C16H28CoN2O8 in P-1 was studied in r2SCAN+rVV10, where its nearest-neighbour bond length d(H–C) equals 1.09 Å, its nearest-neighbour bond length d(C–O) equals 1.24 Å, its nearest-neighbour bond length d(N–C) equals 1.48 Å and its nearest-neighbour bond length d(Co–O) equals 2.00 Å.

Within r2SCAN+rVV10, FeIn2Se4 in I-4 is found to have a nearest-neighbour bond length d(Fe–Se) of 2.45 Å and a nearest-neighbour bond length d(In–Se) of 2.60 Å.

Within r2SCAN+rVV10, C5H9N2O4P in P21 is found to have a nearest-neighbour bond length d(H–O) of 1.01 Å, a nearest-neighbour bond length d(H–N) of 1.02 Å, a nearest-neighbour bond length d(C–H) of 1.08 Å, a nearest-neighbour bond length d(C–N) of 1.33 Å and a nearest-neighbour bond length d(P–O) of 1.51 Å.

HfTaN in P3m1 was studied in r2SCAN, where its nearest-neighbour bond length d(Ta–N) equals 2.20 Å and its nearest-neighbour bond length d(Hf–N) equals 2.23 Å.

C14H13N5O5 in P-1 was studied in r2SCAN+rVV10, where its distance between nearest carbon atoms equals 1.37 Å.

Sr3AcV2O8 in C2 was studied in r2SCAN+U, where its nearest-neighbour bond length d(V–O) equals 1.86 Å, its nearest-neighbour bond length d(Ac–O) equals 2.46 Å and its nearest-neighbour bond length d(Sr–O) equals 2.49 Å.

Within r2SCAN+rVV10, C15H9Br3N2O4S in P-1 is found to have a nearest-neighbour bond length d(C–Br) of 1.89 Å.

Within r2SCAN, KRhCdH6 in P312 is found to have a nearest-neighbour bond length d(Rh–H) of 1.65 Å, a nearest-neighbour bond length d(Cd–H) of 2.09 Å and a nearest-neighbour bond length d(K–H) of 2.57 Å.